Simulation summary

NH2/NH-terminated β-Si3N4(0001) (6.0 NH2 nm⁻², 6.0 NH nm⁻²), band of the antisymmetric N-H stretch of weakly hydrogen-bonded NH2 bonded to Si (one mode per cell) at the reacting site before the step N-H* + B2H6 → N-B2H5* + H2, 1.5 nm² cell
functional: r²SCAN+rVV10
mean length of the bonds involved in the stretch: 1.011 angstrom
longitudinal Cartesian force constant between the bonded atoms: 41.9 eV/Å²
H-bond length d(H···N): 2.24 angstrom

zircon-type HfSiO4, point defect Ti(Hf), charge -2, spin 1, about Cs symmetry, nucleus: Hf with 8 O at 2.06 to 2.36 Å, 3.51 Å from the atom with the most spin
functional: PBEsol on HSE06 geometries
remark: hardly checked against measurements for such a metal; the isotropic part lacks core polarization
Hf-177 isotropic HFCC: 6.05 MHz
¹⁷⁷Hf dipolar HFC A_dip (A∥ = A_iso + 2A_dip): -0.17 MHz

clean (10-10) surface of GaN, reaction PH3(g) → PH2* + H* (dissociative adsorption; PH2 goes to the Ga atom and H to the N atom) at two top atoms that face each other across a trough (bare Ga and bare N), 1.32 nm² cell
functional: transition-state theory on RPBE//r²SCAN+rVV10
remark: r2SCAN+rVV10 missed its lab check on barriers
log10 of the rate constant in s⁻¹ from the adsorbed state at 700 °C: 11.9
log10 of the rate constant in s⁻¹ from the adsorbed state at 900 °C: 12.1

Al (Fm-3m, #225), kink in a densely packed, square-faceted step of type A on the (111) facet, unreconstructed, from the vicinal (659) surface with kinks 9.9 Å apart and terraces 9.4 Å wide, for the Al atom with 11 neighbours within 3.41 Å
functional: DFT (PBEsol)
outward relaxation perpendicular to the vicinal surface relative to the bulk-terminated position: 0.04 angstrom
mean bond-length relaxation (d − d_bulk)/d_bulk: 0.3 %

otherwise bare InN(10-10), reaction CH3* + H* → CH2* + H2(g) (elimination from an adsorbed fragment; the group's H leaves with the other site's H, and its C atom bonds to that site) at two bonded surface atoms (In-CH3 and N-H), 1.61 nm² cell
functional: transition-state theory on rev-vdW-DF2//r²SCAN+rVV10
remark: not checked against measurements; other bonds change too
base-10 logarithm of the barrier-crossing rate constant in s⁻¹ at 400 °C: -9.1
base-10 logarithm of the barrier-crossing rate constant in s⁻¹ at 550 °C: -4.9
base-10 logarithm of the barrier-crossing rate constant in s⁻¹ at 700 °C: -2.0

F-terminated α-Al2O3(0001) (10.2 F/nm²), ligand transfer F* + Al(CH3)3 → CH3* + AlF(CH3)2, which hands CH3 to a top Al atom (originally bonded to 2 O and 2 F; already with 2 CH3 in place of as many F), 1.37 nm² cell
functional: r²SCAN+rVV10
remark: the starting surface has a lower form
qTS(F) of the reacting atom (Bader): -0.91 e
qTS(C) of the reacting atom (Bader): -0.63 e

a 6-atom Pt cluster on monolayer MoSe2, lowest form found, unreacted with the surface
functional: rev-vdW-DF2
remark: the same calculation in r2SCAN+rVV10 missed its lab check
average adatom–adatom binding energy per atom of the cluster, isolated-adatom reference (positive = attractive): 1.04 eV
formation energy per atom with respect to bulk metal: 1.92 eV
E_4 + E_2 − EN (adsorbed clusters, N the total number of atoms): 2.54 eV
E_3 + E_3 − EN (adsorbed clusters, N the total number of atoms): 2.76 eV

amorphous indium gallium zinc oxide with an atomic ratio of In:Ga:Zn = 10:1:1, In atom (bonded to 6 O at 2.09 to 2.35 Å), defect-free, quenched sample 6
functional: HSE06 on r²SCAN geometries
remark: such values missed their lab check, which had only other elements; a learned potential made the glass
¹¹⁵In nuclear quadrupole coupling constant (C_Q): -187 MHz

amorphous ternary oxide containing indium and zinc in a mole ratio of 1 to 2, O atom (bonded to 2 In and 2 Zn; to 2 In and 1 Zn without the defect; 3.03 Å from the defect) at an O vacancy (charge +2; the missing O was bonded to 2 In and 2 Zn; nearest metals Zn at 1.9 Å, In at 1.9 Å, Zn at 2.0 Å, In at 2.5 Å and Zn at 3.0 Å)
functional: r2SCAN meta-GGA
remark: not checked against measurements; a learned potential made the glass; without the cell's charged background, about 0.2 eV higher per unit of positive charge; with the core hole its sign may differ
initial-state contribution to the O 1s binding energy shift from the average over O atoms in the defect-free film: -0.04 eV
initial-state O 1s core-level shift (CLS) from the same atom's binding energy in the pristine structure: 0.29 eV

Au (Fm-3m, #225), vacancy-assisted chromium migration, on Au's site, paired with a vacancy of Au
functional: r2SCAN meta-GGA
remark: not checked against measurements
barrier to long-range 3D migration: 0.81 eV
highest transition-state energy among the impurity hops, referenced to the ground-state impurity–vacancy complex: 0.81 eV
binding energy of the solute–vacancy pair (positive values mean binding): 0.01 eV

dissociation of adsorbed CH3CH(CH3)N into CH3C(CH3)N* and H* on Al-terminated Ni2Al3(10-11)
functional: RPBE//rev-vdW-DF2
remark: not checked against measurements
surface reaction energy ΔE, each adsorbate in its own cell: 0.19 eV

wurtzite ZnO (P63mc), C on O's site, charge +3, 1 unpaired electron, C relaxed off the site, like an interstitial beside a vacancy, no free-carrier scattering, 1e20 defects/cm³, averaged over directions
functional: HSE06 (partly with r²SCAN force constants) + T-matrix and Boltzmann transport
remark: the same calculation in r2SCAN missed its lab check on dopants that give free carriers; the defect's scattering is probably a little low; leaves out scattering by the defect's spin or reorientation; rough, as an atom is too loosely held to be harmonic
lattice thermal conductivity at 300 K with defect scattering from force-constant changes only: 14.0 W/(m K)

elementary step SiH2Cl2* → SiH2Cl* + Cl* on the Si termination of Mo3Si(110) at 7.4 nm⁻² Br precoverage, 1.35 nm² cell
functional: r²SCAN+rVV10//rev-vdW-DF2
remark: not checked against measurements
surface reaction energy ΔE, each adsorbate in its own cell: 1.26 eV

amorphous Ga2O3, O atom (bonded to 3 Ga; 2.75 Å from the defect) at an O vacancy (charge +2; the missing O was bonded to 2 Ga; nearest metals Ga at 2.5 Å, Ga at 2.9 Å, Ga at 3.2 Å, Ga at 3.4 Å and Ga at 3.6 Å)
functional: r2SCAN meta-GGA
remark: not checked against measurements; a learned potential made the glass; includes a lasting rearrangement of the glass; without the cell's charged background, about 0.2 eV higher per unit of positive charge; with the core hole its sign may differ
initial-state contribution to the O 1s binding energy shift from the average over O atoms in the defect-free film: 1.01 eV
initial-state O 1s core-level shift (CLS) from the same atom's binding energy in the pristine structure: 0.56 eV

SiO2 on the Si3N4 substrate, N atom (bonded to 2 Si at 1.66 to 1.70 Å and 1 As at 2.04 Å; bonded to the added As; 1.8 Å into the amorphous Si3N4 from the interface) at a Si dangling bond (backed by two N and one O) with As in place of the Si (charge 0; 0.4 Å into the amorphous Si3N4 from the interface) in a stack
functional: HSE06 ΔSCF
remark: atoms' shifts narrowly missed their lab check; one small model of the interface
nitrogen 1s binding energy minus its average over the interior of the amorphous Si3N4 lacking the defect: -0.14 eV

zincblende GaP (F-43m, #216), Si(Ga)-Si(Ga) associate, charge 0, Cs symmetry
functional: HSE06 at r²SCAN's lattice
remark: the structure may be metastable in r2SCAN
average distance of 3 P neighbors from the defect's Si having the shorter nearest-P distance, 64-site supercell with one k-point: 2.259 angstrom
average distance of 3 P neighbors from the defect's Si having the longer nearest-P distance, 64-site supercell with one k-point: 2.273 angstrom

elementary step BH3* → BH2* + H* on O-covered Mo(110) with 10.7 preadsorbed O atoms per nm², 1.12 nm² cell
functional: harmonic transition-state theory on r²SCAN+rVV10//rev-vdW-DF2
remark: the same calculation in rev-vdW-DF2 missed its lab check on clean surfaces' barriers; the layer rearranges into a higher form than its reference, and a lower one may exist; the layer has a lower arrangement that the search missed
decadic logarithm of the forward rate coefficient in s⁻¹ at 200 °C: 11.9
decadic logarithm of the forward rate coefficient in s⁻¹ at 300 °C: 12.1
decadic logarithm of the forward rate coefficient in s⁻¹ at 400 °C: 12.3

unsaturated bond on a Ge atom bonded to three other Ge atoms, close to the interface of SiO2 on Ge(001), 1.0 Å into the Ge from interface 2
functional: HISS
remark: one site in one model; the same calculation in HSE06 failed its lab check on Si and SiC
spacing of the (q/q−1) and (q+1/q) charge transition levels, U_eff = ε(q/q−1) − ε(q+1/q), at q = 0: 0.57 eV

activated complex through which HfH2(CH3O)2 and AlH3 exchange ligands in the gas phase to form HfH3(CH3O) and AlH2(CH3O), singlet path
functional: ωB97X-D3(BJ)
Al-O distance (forming bond): 2.28 angstrom
Mayer bond order of the developing aluminum–oxygen bond: 0.25

the reaction Sc(Me-amd)Cp2* → Sc(Me-amd)(Cp)* + (Cp)* on Al/Sc-terminated Al3Sc(111) precovered with 10.3 Sc per nm², 2.03 nm² cell, Me-amd: N,N'-dimethylacetamidinate
functional: harmonic transition-state theory on rev-vdW-DF2
remark: this method missed its lab check on clean surfaces' barriers; the path may rise further; only an estimate, as no saddle converged; may be too fast, as any rise to the separated fragments isn't counted
log10 of the reaction probability per incident gas molecule at 300 °C: 0.0

freestanding (10-10)-oriented film of wurtzite AlN (P63mc, 6 cation layers thick), 3×2 cell, bare, doped with 1 La for Al per 92 Å² cell, dopants in the second cation layer
functional: r²SCAN+rVV10
remark: this method missed its lab check
segregation energy E_seg relative to the centre of the film (negative if favourable): -0.849 eV per La

WN (Pm-3m, #221), Ar(i) diffusion, at rest Ar takes a site of N and pushes that atom out
functional: PBEsol + harmonic transition-state theory on rescaled r²SCAN geometries and vibrations
remark: not checked against measurements; the lowest interstitial has a host atom off its site, which may take a high barrier to reach; in the undisturbed crystal it would dissolve less, bind to vacancies much more strongly and perhaps move faster; the small cell strains the interstitial, raising its energy; one saddle of the network is mostly a move of host atoms, with an assumed prefactor; a lower path may have been missed; most of the impurity would be trapped at vacancies, so a measured diffusivity would be lower; reaching this path from the most stable site may cost more
log10 of the diffusion coefficient in m²/s at 100 °C: -52.8
log10 of the diffusion coefficient in m²/s at 400 °C: -32.7
log10 of the diffusion coefficient in m²/s at 800 °C: -23.4
effective activation energy of diffusivity, −kB d(ln D)/d(1/T), at 400 °C: 3.34 eV
log₁₀[D₀/(m² s⁻¹)] at 400 °C: -7.7

initially bare α-MoO3(010), after adsorbing 5.4 HCl per nm², 1.29 nm² cell
functional: r²SCAN+rVV10
remark: a rebuilt layer, which a real surface needn't reach; the slab may be too thin
Q_Bader (mean, before modification) of surface Mo that ends up bonded to 1 added Cl: 2.80 e
Q_Bader (mean, after modification) of surface Mo bonded to 1 added Cl: 2.72 e
initial mean bond distance to back-bonded O neighbors, intact bonds, for surface Mo that takes up 1 added Cl: 1.953 angstrom
mean bond distance from surface Mo carrying 1 added Cl to its back-bonded O neighbours, intact bonds, after modification: 1.922 angstrom

hydroxylated monoclinic HfO2 (001) surface with a bridging-OH density of 7.6 nm⁻², one impact of a neutral 25 eV Ar atom, incident along the normal, aimed at a point 0.1 Å from the highest Hf atom, on a line that passes 1.83 Å from O at the top and 1.78 Å from O 0.3 Å below the top, slab at 0 K, at the moment of the greatest force on the projectile
functional: r²SCAN molecular dynamics
remark: one trajectory, not a mean
total force on the impinging particle: 66.1 eV/Å
projectile distance to the closest hafnium atom: 1.60 angstrom
projectile depth coordinate measured from the host's highest atom (positive into the solid): -0.33 angstrom
E_kin,proj: 2.20 eV

vacancy on a Si site near the interface of pseudomorphic Ge on (001) Si, 7.5 Å into the Si from interface 1, at a site bonded to 4 Si
functional: HSE06 hybrid DFT
remark: one site in one model; this method missed its lab check
29Si isotropic hyperfine interaction at the main spin-bearing atom, charge state -1: -367.8 MHz

amorphous ternary oxide containing gallium and zinc in a mole ratio of 1 to 5, Zn atom (bonded to 4 O at 1.95 to 2.09 Å) (the higher in coupling of 2 such), defect-free, quenched sample 6
functional: HSE06 on r²SCAN geometries
remark: such values missed their lab check; a learned potential made the glass
⁶⁷Zn quadrupole coupling C_Q (eQV_zz/h): 40.6 MHz

glassy HfOF2, reaction Hf(HCOO)2* + F* + HCOOH(g) → Hf(HCOO)3* + HF(g) at a top Hf atom (originally bonded to 6 F), 1.39 nm² cell
functional: r²SCAN+rVV10
remark: not checked against measurements; a state may be metastable; one site of one small amorphous model
reaction energy ΔE for taking up the ligand: -0.03 eV

amorphous indium gallium zinc oxide with an atomic ratio of In:Ga:Zn = 1:4:1, Ga atom (neighbours O at 1.77, 1.80 and 1.82 Å; nearest metal Zn at 3.12 Å; 2.39 Å from the defect) at an O vacancy (charge +2; the missing O was bonded to 1 In, 1 Ga and 1 Zn; nearest metals Ga at 2.4 Å, Zn at 2.6 Å, In at 2.6 Å, Ga at 2.8 Å and Ga at 2.9 Å)
functional: LAK on r²SCAN geometries
remark: such values missed their lab check; a learned potential made the glass
C_Q (e²qQ/h) of ⁷¹Ga: 62.4 MHz
ηQ: 0.22

WC (P-6m2), WC-type structure, under a constant hydrostatic tension of 2 GPa, in tension along [0001], other stresses relaxed, stress and strain counted from the hydrostatic state
functional: r2SCAN meta-GGA
ΔH at tensile strain ε = 1%: 3.0 meV per atom
ΔH at tensile strain ε = 2.5%: 18.1 meV per atom
ΔH at tensile strain ε = 5%: 68.9 meV per atom
ΔH at tensile strain ε = 7.5%: 147.5 meV per atom
ΔH at tensile strain ε = 10%: 249.5 meV per atom

(Bi, Na) co-doped SrHfO3 perovskite (1 Bi and 1 Na on Sr sites per 8 f.u.), lowest arrangement found, stress-free, space group P1, pseudocubic axes a ≤ b ≤ c, single domain at 0 K and fixed strain
functional: DFT (PBEsol)
remark: not checked against measurements; functionals give different space groups; seems to include a switch that may be irreversible; the cell is polar, so this may be a frozen ferroelectric's response
dielectric constant along c between fields of ±1 MV/cm: 102
field-induced polarization at 1 MV/cm along c (stiffer field polarity): 4.25 μC/cm2
energy-storage density W at E = 1 MV/cm (E ∥ c, stiffer polarity): 1.91 J/cm³
P_ind (1 MV/cm, c axis, softer polarity): 13.67 μC/cm2
stored energy density at 1 MV/cm along c (softer field polarity): 1.97 J/cm³

TS of the protolysis TiFI3(g) + HF(g) → TiF2I2(g) + HI(g), singlet path
functional: ωB97X-D3(BJ)
length of the breaking Ti–I bond: 2.90 angstrom
MBO(Ti–I) for the breaking bond: 0.58
length of the breaking H–F bond: 1.23 angstrom
MBO(H–F) for the breaking bond: 0.34
Ti-F distance (forming bond): 1.95 angstrom
Mayer bond order of the developing titanium–fluorine bond: 0.56

hydroxylated m-ZrO2(-111) slab with 4.5 bridge-bonded OH per nm² of surface, surface Zr atom (bonded to 6 O, and to S of the adsorbate; 1.6 Å below the adsorbate-free surface's top heavy atom) beside intact adsorbed H2S, coverage 0.75 per nm²
functional: HSE06 ΔSCF on r²SCAN+rVV10 geometries
remark: its lab check passed, but had no case like this; at best metastable, as a reacted form is lower; less sure for a transition metal in a compound
Zr 3d5/2 relative binding energy (substrate line set to zero): -0.25 eV